Compound; Space group; Method; V/N [Å³ per atom]
hexagonal TiW3CN3; P-6m2; SCAN; 10
Y2ZnPt3; R-3m; DFT (PBEsol); 18
tetragonal MgTaPt2; P4/mmm; OFR2; 16
CsCl-type iron monosilicide; -; MS0; 10